Relaxed structures from a DFT study of the etch step (*C)CH3 + H(g) → *C• + CH4(g) (H• breaking the last C-C back bond; once the site has reacted with 2 H2) on diamond(100)-(2×1), with one H on each dimer atom

They can include metastable forms and reference structures, such as a clean host or a free molecule. Learned potentials proposed many of the starting structures, and made any amorphous part.

A slab (C128H36), relaxed in r2SCAN+rVV10 with the first 64 atoms held:
164
Lattice="10.0616 0 0 0 10.0616 0 0 0 22.5" pbc="T T F"
H 0 0.053 6
H 2.515 0.054 6
H 5.031 0.055 6
H 7.546 0.054 6
H 0 2.539 6.028
H 2.516 2.54 6.028
H 5.031 2.541 6.029
H 7.546 2.54 6.028
H 0 5.085 6
H 2.516 5.085 6
H 5.031 5.085 6.001
H 7.546 5.085 6
H 0 7.57 6.028
H 2.517 7.57 6.029
H 5.031 7.57 6.028
H 7.544 7.57 6.029
C 0 0.473 7.012
C 2.515 0.473 7.012
C 5.031 0.474 7.012
C 7.546 0.473 7.012
C 0 2.096 7.029
C 2.515 2.097 7.029
C 5.031 2.097 7.03
C 7.546 2.097 7.029
C 0 5.504 7.012
C 2.515 5.504 7.012
C 5.031 5.504 7.012
C 7.546 5.504 7.012
C 0 7.127 7.03
C 2.516 7.127 7.03
C 5.031 7.127 7.029
C 7.546 7.127 7.03
C 1.258 0.11 7.818
C 3.773 0.11 7.818
C 6.288 0.11 7.818
C 8.804 0.11 7.818
C 1.258 2.446 7.843
C 3.773 2.446 7.844
C 6.289 2.446 7.844
C 8.804 2.446 7.843
C 1.258 5.141 7.818
C 3.773 5.141 7.819
C 6.288 5.141 7.819
C 8.804 5.141 7.818
C 1.258 7.477 7.843
C 3.774 7.477 7.843
C 6.288 7.477 7.843
C 8.804 7.477 7.843
C 1.258 3.808 8.638
C 3.773 3.808 8.638
C 6.289 3.808 8.638
C 8.804 3.808 8.638
C 1.258 8.839 8.638
C 3.773 8.839 8.638
C 6.288 8.839 8.638
C 8.804 8.839 8.638
C 1.258 1.258 8.823
C 3.773 1.258 8.823
C 6.288 1.258 8.823
C 8.804 1.258 8.823
C 1.258 6.289 8.823
C 3.773 6.289 8.824
C 6.288 6.289 8.824
C 8.804 6.289 8.823
C 0.002 3.811 9.559
C 2.516 3.806 9.559
C 5.027 3.805 9.555
C 7.548 3.809 9.56
C 2.517 8.837 9.556
C 5.032 8.835 9.559
C 7.552 8.84 9.58
C 10.053 8.841 9.58
C 0.002 1.263 9.675
C 2.517 1.261 9.671
C 5.026 1.262 9.665
C 7.551 1.258 9.68
C 2.517 6.286 9.665
C 5.029 6.284 9.666
C 7.553 6.299 9.688
C 10.049 6.302 9.691
C 5.029 2.553 10.448
C 2.518 7.576 10.437
C 5.031 7.567 10.448
C 5.024 0.017 10.547
C 0.004 2.559 10.452
C 2.517 2.554 10.452
C 7.549 2.557 10.454
C 5.026 5.027 10.55
C 7.544 7.599 10.501
C 10.04 7.602 10.505
C 0.008 0.014 10.576
C 2.52 0.01 10.56
C 7.553 0.003 10.587
C 0.002 5.039 10.562
C 2.518 5.033 10.557
C 7.548 5.039 10.563
C 1.263 2.559 11.303
C 3.774 2.555 11.302
C 6.284 2.555 11.297
C 8.81 2.57 11.303
C 1.274 7.577 11.291
C 3.774 7.576 11.289
C 6.283 7.571 11.318
C 8.745 7.618 11.448
C 1.275 0.006 11.486
C 3.774 0.006 11.482
C 6.261 0.012 11.466
C 8.839 0.036 11.534
C 1.266 5.035 11.481
C 3.773 5.031 11.48
C 6.269 5.025 11.466
C 8.818 5.04 11.483
C 6.185 8.747 12.239
C 1.266 1.374 12.288
C 3.775 1.368 12.284
C 6.283 1.37 12.277
C 8.815 1.397 12.288
C 1.265 3.711 12.303
C 3.774 3.704 12.304
C 6.281 3.705 12.295
C 8.81 3.718 12.302
C 1.275 6.385 12.272
C 3.775 6.388 12.271
C 6.277 6.352 12.284
C 8.8 6.373 12.337
C 1.324 8.718 12.277
C 3.772 8.723 12.292
C 8.92 8.86 12.511
H 7.032 8.655 12.836
C 0.011 1.749 13.101
C 2.52 1.724 13.099
C 5.032 1.722 13.095
C 7.542 1.749 13.081
C 2.52 3.347 13.112
C 5.031 3.344 13.11
C 7.543 3.339 13.093
C 0.008 3.362 13.109
C 0.041 6.733 13.107
C 2.53 6.739 13.084
C 5.02 6.734 13.09
C 0.16 8.354 13.12
C 2.548 8.363 13.089
C 5.003 8.364 13.093
C 7.518 6.342 13.178
H 7.496 5.462 13.814
H 7.46 7.168 13.87
C 8.3 9.184 13.974
H 0.028 1.334 14.112
H 2.52 1.284 14.102
H 5.034 1.281 14.098
H 7.527 1.374 14.1
H 7.538 3.706 14.121
H 0.009 3.786 14.118
H 2.521 3.769 14.122
H 5.034 3.767 14.119
H 0.081 6.305 14.115
H 2.531 6.302 14.089
H 5.001 6.305 14.097
H 0.332 8.708 14.135
H 2.536 8.794 14.096
H 5.01 8.794 14.101
H 7.279 9.52 14.114
H 8.936 9.977 14.352
H 8.467 8.343 14.641

A slab (C128H37, net moment 1 μB), relaxed in r2SCAN+rVV10 with the first 64 atoms held:
165
Lattice="10.0616 0 0 0 10.0616 0 0 0 22.5" pbc="T T F"
H 0 0.053 6
H 2.515 0.054 6
H 5.031 0.055 6
H 7.546 0.054 6
H 0 2.539 6.028
H 2.516 2.54 6.028
H 5.031 2.541 6.029
H 7.546 2.54 6.028
H 0 5.085 6
H 2.516 5.085 6
H 5.031 5.085 6.001
H 7.546 5.085 6
H 0 7.57 6.028
H 2.517 7.57 6.029
H 5.031 7.57 6.028
H 7.544 7.57 6.029
C 0 0.473 7.012
C 2.515 0.473 7.012
C 5.031 0.474 7.012
C 7.546 0.473 7.012
C 0 2.096 7.029
C 2.515 2.097 7.029
C 5.031 2.097 7.03
C 7.546 2.097 7.029
C 0 5.504 7.012
C 2.515 5.504 7.012
C 5.031 5.504 7.012
C 7.546 5.504 7.012
C 0 7.127 7.03
C 2.516 7.127 7.03
C 5.031 7.127 7.029
C 7.546 7.127 7.03
C 1.258 0.11 7.818
C 3.773 0.11 7.818
C 6.288 0.11 7.818
C 8.804 0.11 7.818
C 1.258 2.446 7.843
C 3.773 2.446 7.844
C 6.289 2.446 7.844
C 8.804 2.446 7.843
C 1.258 5.141 7.818
C 3.773 5.141 7.819
C 6.288 5.141 7.819
C 8.804 5.141 7.818
C 1.258 7.477 7.843
C 3.774 7.477 7.843
C 6.288 7.477 7.843
C 8.804 7.477 7.843
C 1.258 3.808 8.638
C 3.773 3.808 8.638
C 6.289 3.808 8.638
C 8.804 3.808 8.638
C 1.258 8.839 8.638
C 3.773 8.839 8.638
C 6.288 8.839 8.638
C 8.804 8.839 8.638
C 1.258 1.258 8.823
C 3.773 1.258 8.823
C 6.288 1.258 8.823
C 8.804 1.258 8.823
C 1.258 6.289 8.823
C 3.773 6.289 8.824
C 6.288 6.289 8.824
C 8.804 6.289 8.823
C 0.002 3.811 9.559
C 2.516 3.807 9.559
C 5.027 3.805 9.555
C 7.548 3.81 9.56
C 2.517 8.837 9.556
C 5.032 8.834 9.559
C 7.552 8.84 9.58
C 10.053 8.841 9.58
C 0.002 1.263 9.675
C 2.517 1.261 9.671
C 5.026 1.262 9.665
C 7.551 1.258 9.68
C 2.518 6.286 9.665
C 5.029 6.284 9.666
C 7.553 6.299 9.688
C 10.049 6.302 9.691
C 5.028 2.553 10.448
C 2.518 7.576 10.437
C 5.031 7.567 10.448
C 5.024 0.017 10.547
C 0.004 2.559 10.452
C 2.517 2.554 10.452
C 7.549 2.557 10.453
C 5.026 5.027 10.55
C 7.544 7.599 10.5
C 10.04 7.602 10.505
C 0.009 0.014 10.576
C 2.52 0.01 10.56
C 7.553 0.003 10.586
C 0.002 5.039 10.563
C 2.518 5.033 10.558
C 7.548 5.039 10.563
C 1.263 2.559 11.303
C 3.774 2.555 11.302
C 6.285 2.557 11.296
C 8.81 2.57 11.303
C 1.274 7.577 11.292
C 3.774 7.576 11.289
C 6.283 7.571 11.318
C 8.745 7.618 11.448
C 1.276 0.006 11.486
C 3.774 0.006 11.482
C 6.261 0.011 11.465
C 8.839 0.035 11.534
C 1.266 5.035 11.481
C 3.773 5.031 11.48
C 6.269 5.025 11.466
C 8.819 5.041 11.483
C 6.185 8.747 12.238
C 1.266 1.374 12.288
C 3.775 1.368 12.284
C 6.282 1.369 12.275
C 8.816 1.396 12.288
C 1.265 3.711 12.303
C 3.775 3.704 12.305
C 6.282 3.706 12.294
C 8.81 3.719 12.302
C 1.275 6.385 12.272
C 3.775 6.388 12.271
C 6.277 6.353 12.284
C 8.8 6.373 12.337
C 1.324 8.718 12.278
C 3.772 8.723 12.293
C 8.92 8.86 12.511
H 7.032 8.655 12.835
C 0.012 1.749 13.101
C 2.52 1.724 13.099
C 5.032 1.722 13.093
C 7.542 1.75 13.075
C 2.52 3.347 13.113
C 5.032 3.344 13.11
C 7.543 3.339 13.093
C 0.008 3.361 13.109
C 0.041 6.733 13.107
C 2.53 6.739 13.085
C 5.02 6.735 13.09
C 0.16 8.354 13.121
C 2.548 8.363 13.09
C 5.004 8.365 13.093
C 7.518 6.342 13.178
H 7.496 5.462 13.814
H 7.461 7.167 13.871
C 8.299 9.186 13.973
H 0.028 1.334 14.112
H 2.52 1.284 14.102
H 5.039 1.281 14.098
H 7.519 1.377 14.103
H 7.537 3.701 14.122
H 0.009 3.786 14.119
H 2.521 3.769 14.123
H 5.036 3.765 14.121
H 0.08 6.305 14.115
H 2.531 6.302 14.089
H 5.002 6.305 14.097
H 0.331 8.708 14.135
H 2.536 8.794 14.097
H 5.011 8.794 14.101
H 7.276 9.522 14.113
H 8.933 9.981 14.352
H 8.464 8.347 14.643
H 6.684 1.171 15.742

A slab (C128H37, net moment 1 μB), relaxed in r2SCAN+rVV10 with the first 64 atoms held:
165
Lattice="10.0616 0 0 0 10.0616 0 0 0 22.5" pbc="T T F"
H 0 0.053 6
H 2.515 0.054 6
H 5.031 0.055 6
H 7.546 0.054 6
H 0 2.539 6.028
H 2.516 2.54 6.028
H 5.031 2.541 6.029
H 7.546 2.54 6.028
H 0 5.085 6
H 2.516 5.085 6
H 5.031 5.085 6.001
H 7.546 5.085 6
H 0 7.57 6.028
H 2.517 7.57 6.029
H 5.031 7.57 6.028
H 7.544 7.57 6.029
C 0 0.473 7.012
C 2.515 0.473 7.012
C 5.031 0.474 7.012
C 7.546 0.473 7.012
C 0 2.096 7.029
C 2.515 2.097 7.029
C 5.031 2.097 7.03
C 7.546 2.097 7.029
C 0 5.504 7.012
C 2.515 5.504 7.012
C 5.031 5.504 7.012
C 7.546 5.504 7.012
C 0 7.127 7.03
C 2.516 7.127 7.03
C 5.031 7.127 7.029
C 7.546 7.127 7.03
C 1.258 0.11 7.818
C 3.773 0.11 7.818
C 6.288 0.11 7.818
C 8.804 0.11 7.818
C 1.258 2.446 7.843
C 3.773 2.446 7.844
C 6.289 2.446 7.844
C 8.804 2.446 7.843
C 1.258 5.141 7.818
C 3.773 5.141 7.819
C 6.288 5.141 7.819
C 8.804 5.141 7.818
C 1.258 7.477 7.843
C 3.774 7.477 7.843
C 6.288 7.477 7.843
C 8.804 7.477 7.843
C 1.258 3.808 8.638
C 3.773 3.808 8.638
C 6.289 3.808 8.638
C 8.804 3.808 8.638
C 1.258 8.839 8.638
C 3.773 8.839 8.638
C 6.288 8.839 8.638
C 8.804 8.839 8.638
C 1.258 1.258 8.823
C 3.773 1.258 8.823
C 6.288 1.258 8.823
C 8.804 1.258 8.823
C 1.258 6.289 8.823
C 3.773 6.289 8.824
C 6.288 6.289 8.824
C 8.804 6.289 8.823
C 0.002 3.811 9.559
C 2.516 3.807 9.559
C 5.027 3.805 9.555
C 7.548 3.809 9.56
C 2.517 8.837 9.556
C 5.032 8.835 9.559
C 7.552 8.84 9.58
C 10.053 8.841 9.58
C 0.002 1.263 9.675
C 2.517 1.261 9.671
C 5.026 1.262 9.665
C 7.551 1.258 9.68
C 2.518 6.286 9.665
C 5.029 6.284 9.666
C 7.553 6.299 9.688
C 10.049 6.302 9.691
C 5.029 2.553 10.448
C 2.518 7.576 10.437
C 5.032 7.567 10.448
C 5.024 0.017 10.547
C 0.004 2.559 10.452
C 2.517 2.554 10.452
C 7.549 2.557 10.454
C 5.026 5.027 10.55
C 7.544 7.599 10.501
C 10.04 7.602 10.505
C 0.008 0.014 10.576
C 2.52 0.01 10.56
C 7.552 0.003 10.587
C 0.002 5.039 10.563
C 2.517 5.033 10.557
C 7.548 5.039 10.563
C 1.262 2.559 11.303
C 3.774 2.555 11.302
C 6.284 2.556 11.297
C 8.81 2.569 11.303
C 1.274 7.577 11.291
C 3.774 7.575 11.289
C 6.283 7.571 11.318
C 8.746 7.618 11.448
C 1.276 0.007 11.486
C 3.774 0.006 11.482
C 6.26 0.012 11.466
C 8.839 0.036 11.534
C 1.266 5.035 11.481
C 3.773 5.031 11.48
C 6.269 5.024 11.466
C 8.818 5.04 11.483
C 6.184 8.748 12.238
C 1.265 1.374 12.288
C 3.775 1.368 12.284
C 6.282 1.37 12.277
C 8.815 1.397 12.288
C 1.265 3.711 12.303
C 3.774 3.704 12.304
C 6.282 3.705 12.295
C 8.81 3.718 12.302
C 1.275 6.385 12.272
C 3.774 6.388 12.27
C 6.277 6.352 12.284
C 8.8 6.373 12.337
C 1.325 8.718 12.277
C 3.772 8.723 12.292
C 8.921 8.859 12.51
H 7.03 8.657 12.838
C 0.011 1.748 13.101
C 2.52 1.724 13.099
C 5.031 1.722 13.095
C 7.542 1.748 13.082
C 2.52 3.346 13.112
C 5.031 3.344 13.109
C 7.543 3.338 13.093
C 0.008 3.361 13.109
C 0.041 6.733 13.107
C 2.53 6.739 13.084
C 5.02 6.734 13.089
C 0.161 8.354 13.12
C 2.548 8.363 13.089
C 5.003 8.363 13.09
C 7.518 6.342 13.178
H 7.495 5.462 13.813
H 7.46 7.167 13.87
C 8.302 9.18 13.973
H 0.028 1.333 14.112
H 2.521 1.285 14.102
H 5.035 1.282 14.099
H 7.524 1.372 14.1
H 7.538 3.705 14.122
H 0.01 3.786 14.119
H 2.521 3.768 14.122
H 5.034 3.767 14.119
H 0.08 6.305 14.115
H 2.531 6.302 14.089
H 5.002 6.306 14.097
H 0.333 8.709 14.134
H 2.537 8.795 14.096
H 5.011 8.795 14.1
H 7.277 9.511 14.121
H 8.932 9.978 14.351
H 8.472 8.34 14.641
H 5.826 9.877 15.674

A slab (C127H33, net moment 1 μB), relaxed in r2SCAN+rVV10 with the first 64 atoms held:
160
Lattice="10.0616 0 0 0 10.0616 0 0 0 22.5" pbc="T T F"
H 0 0.053 6
H 2.515 0.054 6
H 5.031 0.055 6
H 7.546 0.054 6
H 0 2.539 6.028
H 2.516 2.54 6.028
H 5.031 2.541 6.029
H 7.546 2.54 6.028
H 0 5.085 6
H 2.516 5.085 6
H 5.031 5.085 6.001
H 7.546 5.085 6
H 0 7.57 6.028
H 2.517 7.57 6.029
H 5.031 7.57 6.028
H 7.544 7.57 6.029
C 0 0.473 7.012
C 2.515 0.473 7.012
C 5.031 0.474 7.012
C 7.546 0.473 7.012
C 0 2.096 7.029
C 2.515 2.097 7.029
C 5.031 2.097 7.03
C 7.546 2.097 7.029
C 0 5.504 7.012
C 2.515 5.504 7.012
C 5.031 5.504 7.012
C 7.546 5.504 7.012
C 0 7.127 7.03
C 2.516 7.127 7.03
C 5.031 7.127 7.029
C 7.546 7.127 7.03
C 1.258 0.11 7.818
C 3.773 0.11 7.818
C 6.288 0.11 7.818
C 8.804 0.11 7.818
C 1.258 2.446 7.843
C 3.773 2.446 7.844
C 6.289 2.446 7.844
C 8.804 2.446 7.843
C 1.258 5.141 7.818
C 3.773 5.141 7.819
C 6.288 5.141 7.819
C 8.804 5.141 7.818
C 1.258 7.477 7.843
C 3.774 7.477 7.843
C 6.288 7.477 7.843
C 8.804 7.477 7.843
C 1.258 3.808 8.638
C 3.773 3.808 8.638
C 6.289 3.808 8.638
C 8.804 3.808 8.638
C 1.258 8.839 8.638
C 3.773 8.839 8.638
C 6.288 8.839 8.638
C 8.804 8.839 8.638
C 1.258 1.258 8.823
C 3.773 1.258 8.823
C 6.288 1.258 8.823
C 8.804 1.258 8.823
C 1.258 6.289 8.823
C 3.773 6.289 8.824
C 6.288 6.289 8.824
C 8.804 6.289 8.823
C 0.002 3.809 9.56
C 2.516 3.809 9.563
C 5.029 3.807 9.561
C 7.546 3.808 9.562
C 2.516 8.838 9.563
C 5.034 8.836 9.566
C 7.547 8.839 9.569
C 10.059 8.838 9.567
C 0.005 1.264 9.668
C 2.516 1.261 9.674
C 5.027 1.263 9.668
C 7.546 1.26 9.673
C 2.516 6.291 9.675
C 5.033 6.289 9.678
C 7.547 6.294 9.682
C 10.058 6.294 9.681
C 0.003 2.557 10.452
C 2.516 2.555 10.455
C 5.029 2.555 10.453
C 7.547 2.555 10.454
C 2.515 7.584 10.456
C 5.035 7.577 10.466
C 7.547 7.59 10.477
C 10.05 7.585 10.477
C 0.01 0.016 10.554
C 2.516 0.008 10.566
C 5.021 0.015 10.551
C 7.55 0.006 10.564
C 0.002 5.035 10.565
C 2.515 5.038 10.569
C 5.028 5.032 10.565
C 7.547 5.036 10.568
C 1.259 2.558 11.306
C 3.773 2.557 11.307
C 6.287 2.553 11.303
C 8.807 2.557 11.302
C 1.257 7.587 11.311
C 3.774 7.585 11.311
C 6.319 7.589 11.353
C 8.773 7.596 11.361
C 1.263 0.009 11.489
C 3.77 0.009 11.49
C 6.276 0.014 11.48
C 8.833 0.022 11.47
C 1.258 5.038 11.494
C 3.773 5.037 11.494
C 6.277 5.028 11.485
C 8.815 5.032 11.487
C 6.163 8.776 12.239
C 1.26 1.369 12.286
C 3.772 1.369 12.286
C 6.284 1.364 12.277
C 8.813 1.368 12.271
C 1.259 3.705 12.312
C 3.773 3.704 12.313
C 6.287 3.696 12.311
C 8.807 3.699 12.311
C 1.259 6.4 12.292
C 3.773 6.4 12.292
C 6.291 6.367 12.31
C 8.8 6.374 12.314
C 1.268 8.736 12.312
C 3.761 8.736 12.312
C 8.859 8.795 12.306
H 7.979 8.827 12.951
C 0.001 1.718 13.096
C 2.516 1.719 13.101
C 5.031 1.715 13.098
C 7.549 1.697 13.081
C 0.002 3.339 13.118
C 2.516 3.342 13.119
C 5.031 3.337 13.118
C 7.547 3.312 13.114
C 5.029 6.748 13.111
C 0.005 6.752 13.112
C 2.516 6.751 13.104
C 0.022 8.385 13.125
C 2.516 8.375 13.118
C 5.028 8.377 13.127
C 7.543 6.393 13.187
H 7.527 7.276 13.828
H 7.544 5.545 13.869
H 7.551 1.249 14.08
H 2.515 1.277 14.102
H 5.035 1.271 14.099
H 10.057 1.272 14.096
H 7.547 3.685 14.14
H 0 3.757 14.13
H 2.516 3.76 14.13
H 5.033 3.756 14.13
H 0.023 6.323 14.12
H 2.516 6.312 14.107
H 5.011 6.318 14.118
H 0.042 8.8 14.136
H 2.515 8.797 14.128
H 5.014 8.808 14.133

A slab (C127H33, net moment 1 μB), relaxed in r2SCAN+rVV10 with the first 64 atoms held:
160
Lattice="10.0616 0 0 0 10.0616 0 0 0 22.5" pbc="T T F"
H 0 0.053 6
H 2.515 0.054 6
H 5.031 0.055 6
H 7.546 0.054 6
H 0 2.539 6.028
H 2.516 2.54 6.028
H 5.031 2.541 6.029
H 7.546 2.54 6.028
H 0 5.085 6
H 2.516 5.085 6
H 5.031 5.085 6.001
H 7.546 5.085 6
H 0 7.57 6.028
H 2.517 7.57 6.029
H 5.031 7.57 6.028
H 7.544 7.57 6.029
C 0 0.473 7.012
C 2.515 0.473 7.012
C 5.031 0.474 7.012
C 7.546 0.473 7.012
C 0 2.096 7.029
C 2.515 2.097 7.029
C 5.031 2.097 7.03
C 7.546 2.097 7.029
C 0 5.504 7.012
C 2.515 5.504 7.012
C 5.031 5.504 7.012
C 7.546 5.504 7.012
C 0 7.127 7.03
C 2.516 7.127 7.03
C 5.031 7.127 7.029
C 7.546 7.127 7.03
C 1.258 0.11 7.818
C 3.773 0.11 7.818
C 6.288 0.11 7.818
C 8.804 0.11 7.818
C 1.258 2.446 7.843
C 3.773 2.446 7.844
C 6.289 2.446 7.844
C 8.804 2.446 7.843
C 1.258 5.141 7.818
C 3.773 5.141 7.819
C 6.288 5.141 7.819
C 8.804 5.141 7.818
C 1.258 7.477 7.843
C 3.774 7.477 7.843
C 6.288 7.477 7.843
C 8.804 7.477 7.843
C 1.258 3.808 8.638
C 3.773 3.808 8.638
C 6.289 3.808 8.638
C 8.804 3.808 8.638
C 1.258 8.839 8.638
C 3.773 8.839 8.638
C 6.288 8.839 8.638
C 8.804 8.839 8.638
C 1.258 1.258 8.823
C 3.773 1.258 8.823
C 6.288 1.258 8.823
C 8.804 1.258 8.823
C 1.258 6.289 8.823
C 3.773 6.289 8.824
C 6.288 6.289 8.824
C 8.804 6.289 8.823
C 0.002 3.807 9.56
C 2.515 3.809 9.563
C 5.028 3.809 9.561
C 7.546 3.808 9.562
C 2.515 8.838 9.563
C 5.033 8.838 9.567
C 7.545 8.839 9.569
C 10.059 8.836 9.566
C 0.004 1.264 9.668
C 2.515 1.261 9.674
C 5.026 1.264 9.668
C 7.546 1.26 9.673
C 2.515 6.291 9.675
C 5.035 6.293 9.681
C 7.546 6.294 9.682
C 10.06 6.289 9.677
C 0.002 2.555 10.453
C 2.515 2.555 10.455
C 5.028 2.557 10.452
C 7.546 2.555 10.454
C 2.516 7.584 10.456
C 5.042 7.585 10.477
C 7.545 7.59 10.477
C 10.058 7.578 10.466
C 0.01 0.015 10.551
C 2.515 0.008 10.566
C 5.021 0.016 10.554
C 7.542 0.006 10.564
C 0.002 5.032 10.564
C 2.515 5.038 10.569
C 5.029 5.035 10.566
C 7.546 5.036 10.568
C 1.258 2.557 11.306
C 3.772 2.558 11.306
C 6.285 2.557 11.302
C 8.806 2.553 11.303
C 1.257 7.586 11.311
C 3.774 7.587 11.311
C 6.319 7.596 11.361
C 8.774 7.589 11.353
C 1.26 0.009 11.49
C 3.768 0.009 11.489
C 6.26 0.022 11.47
C 8.817 0.014 11.48
C 1.258 5.037 11.494
C 3.772 5.038 11.494
C 6.278 5.032 11.487
C 8.816 5.028 11.485
C 8.929 8.776 12.239
C 1.258 1.369 12.286
C 3.771 1.369 12.286
C 6.28 1.368 12.271
C 8.808 1.364 12.277
C 1.257 3.704 12.313
C 3.772 3.705 12.312
C 6.286 3.699 12.311
C 8.806 3.696 12.311
C 1.257 6.4 12.292
C 3.772 6.4 12.292
C 6.292 6.374 12.314
C 8.802 6.367 12.31
C 1.27 8.737 12.311
C 3.763 8.736 12.312
C 6.233 8.795 12.306
H 7.113 8.827 12.952
C -0.001 1.715 13.098
C 2.515 1.719 13.101
C 5.03 1.718 13.096
C 7.543 1.697 13.081
C 0 3.337 13.118
C 2.515 3.342 13.119
C 5.029 3.339 13.118
C 7.545 3.312 13.114
C 0.002 6.748 13.111
C 2.515 6.751 13.104
C 5.026 6.752 13.112
C 0.003 8.377 13.127
C 2.515 8.375 13.119
C 5.009 8.385 13.125
C 7.55 6.393 13.187
H 7.566 7.276 13.828
H 7.548 5.545 13.869
H 7.542 1.249 14.08
H 2.515 1.277 14.102
H 5.035 1.272 14.096
H 10.058 1.272 14.099
H 7.546 3.685 14.14
H 2.514 3.76 14.13
H 5.031 3.757 14.13
H 10.059 3.756 14.13
H 0.019 6.318 14.118
H 2.515 6.312 14.107
H 5.008 6.323 14.12
H 0.016 8.808 14.133
H 2.515 8.797 14.129
H 4.989 8.799 14.136

A slab (C128H36), relaxed in r2SCAN+rVV10 with the first 64 atoms held:
164
Lattice="10.0616 0 0 0 10.0616 0 0 0 25" pbc="T T F"
H 0 0.053 6.001
H 2.515 0.054 6
H 5.031 0.055 6
H 7.546 0.054 6
H 0 2.539 6.028
H 2.516 2.54 6.028
H 5.031 2.541 6.029
H 7.546 2.54 6.028
H 0 5.085 6
H 2.516 5.085 6
H 5.031 5.085 6.001
H 7.546 5.085 6
H 0 7.57 6.028
H 2.517 7.57 6.029
H 5.031 7.57 6.028
H 7.544 7.57 6.029
C 0 0.473 7.012
C 2.515 0.473 7.011
C 5.031 0.474 7.012
C 7.546 0.473 7.011
C 0 2.096 7.029
C 2.515 2.097 7.029
C 5.031 2.097 7.03
C 7.546 2.097 7.029
C 0 5.504 7.012
C 2.515 5.504 7.012
C 5.031 5.504 7.012
C 7.546 5.504 7.012
C 0 7.127 7.03
C 2.516 7.127 7.03
C 5.031 7.127 7.029
C 7.546 7.127 7.03
C 1.258 0.11 7.818
C 3.773 0.11 7.818
C 6.288 0.11 7.818
C 8.804 0.11 7.818
C 1.258 2.446 7.843
C 3.773 2.446 7.844
C 6.289 2.446 7.844
C 8.804 2.446 7.843
C 1.258 5.141 7.818
C 3.773 5.141 7.819
C 6.288 5.141 7.819
C 8.804 5.141 7.818
C 1.258 7.477 7.843
C 3.774 7.477 7.843
C 6.288 7.477 7.843
C 8.804 7.477 7.843
C 1.258 3.808 8.638
C 3.773 3.808 8.638
C 6.289 3.808 8.638
C 8.804 3.808 8.638
C 1.258 8.839 8.638
C 3.773 8.839 8.638
C 6.288 8.839 8.638
C 8.804 8.839 8.638
C 1.258 1.258 8.823
C 3.773 1.258 8.823
C 6.288 1.258 8.823
C 8.804 1.258 8.823
C 1.258 6.289 8.823
C 3.773 6.289 8.824
C 6.288 6.289 8.824
C 8.804 6.289 8.823
C 0.002 3.811 9.559
C 2.516 3.806 9.559
C 5.027 3.805 9.555
C 7.548 3.809 9.56
C 2.517 8.837 9.556
C 5.032 8.835 9.559
C 7.552 8.84 9.58
C 10.053 8.841 9.58
C 0.002 1.263 9.675
C 2.517 1.261 9.671
C 5.026 1.262 9.665
C 7.551 1.258 9.68
C 2.517 6.286 9.665
C 5.029 6.284 9.666
C 7.553 6.299 9.688
C 10.049 6.302 9.691
C 5.029 2.553 10.448
C 2.518 7.576 10.437
C 5.031 7.567 10.448
C 5.024 0.017 10.547
C 0.004 2.559 10.452
C 2.517 2.554 10.452
C 7.549 2.557 10.454
C 5.026 5.027 10.55
C 7.544 7.599 10.501
C 10.04 7.602 10.505
C 0.008 0.014 10.576
C 2.52 0.01 10.56
C 7.553 0.003 10.587
C 0.002 5.039 10.562
C 2.518 5.033 10.557
C 7.548 5.039 10.563
C 1.263 2.559 11.303
C 3.774 2.555 11.302
C 6.284 2.555 11.297
C 8.81 2.57 11.303
C 1.274 7.577 11.291
C 3.774 7.576 11.289
C 6.283 7.571 11.318
C 8.745 7.618 11.448
C 1.275 0.006 11.486
C 3.774 0.006 11.482
C 6.261 0.012 11.466
C 8.839 0.036 11.534
C 1.266 5.035 11.481
C 3.773 5.031 11.48
C 6.269 5.025 11.466
C 8.818 5.04 11.483
C 6.185 8.747 12.239
C 1.266 1.374 12.288
C 3.775 1.368 12.284
C 6.283 1.37 12.277
C 8.815 1.397 12.288
C 1.265 3.711 12.303
C 3.774 3.704 12.304
C 6.281 3.705 12.295
C 8.81 3.718 12.302
C 1.275 6.385 12.272
C 3.775 6.388 12.271
C 6.277 6.352 12.284
C 8.8 6.373 12.337
C 1.324 8.718 12.277
C 3.772 8.723 12.292
C 8.92 8.86 12.511
H 7.032 8.655 12.836
C 0.011 1.749 13.101
C 2.52 1.724 13.099
C 5.032 1.722 13.095
C 7.542 1.749 13.081
C 2.52 3.347 13.112
C 5.031 3.344 13.11
C 7.543 3.339 13.093
C 0.008 3.361 13.109
C 0.041 6.733 13.107
C 2.53 6.739 13.084
C 5.02 6.734 13.09
C 0.16 8.354 13.12
C 2.548 8.363 13.089
C 5.003 8.364 13.093
C 7.518 6.342 13.178
H 7.496 5.462 13.814
H 7.46 7.168 13.87
C 8.3 9.184 13.974
H 0.028 1.334 14.112
H 2.52 1.284 14.102
H 5.034 1.281 14.098
H 7.527 1.374 14.1
H 7.538 3.706 14.121
H 0.009 3.786 14.118
H 2.521 3.769 14.122
H 5.034 3.767 14.119
H 0.081 6.305 14.115
H 2.531 6.302 14.089
H 5.001 6.305 14.097
H 0.332 8.708 14.135
H 2.536 8.794 14.096
H 5.01 8.794 14.101
H 7.279 9.52 14.114
H 8.936 9.977 14.352
H 8.467 8.343 14.641
